DFT results

At the r2SCAN+rVV10 level, orthorhombic K₁₆Sr₂Mg₉NF₃₅ (Imm2) shows a theoretical density of 3.08 g/cc, a signed distance to the hull of all other phases (positive above) of 41 meV per atom and an atomisation energy per atom of 4.49 eV atom⁻¹.

At the r2SCAN level, rhombohedral zinc tantalate (R3) shows a theoretical density of 7.97 g/cc and a signed distance to the hull of all other phases (positive above) of 45 meV per atom.